First-principles data

According to SevenNet-l3i5 (machine-learned potential), monoclinic InAg2Au2 (C2/m) (remark: without LO-TO splitting) has a highest-frequency Γ mode without LO–TO splitting of 132 cm⁻¹. At the PBEsol level, orthorhombic MoLuN3 (Cmcm) (remark: without LO-TO splitting) shows a highest-frequency Γ mode without LO–TO splitting of 915 cm⁻¹.